Q: What does HISS give for In on Hf's site near the interface of amorphous HfO2 on amorphous InGaZn4O7 (2.0 Å into the amorphous HfO2 from interface 2, at a site bonded to 8 O) (remark: one site in one model; includes a wider rearrangement of the stack; not converged with the cell's size; the same calculation in HSE06 missed its lab check)?
A: The defect level (0/-1) above EV of a-InGaZn4O7 is 1.96 eV.